BaCaMo2N2 [P-4m2, tetragonal] by HISS -> computed band gap 0.00 eV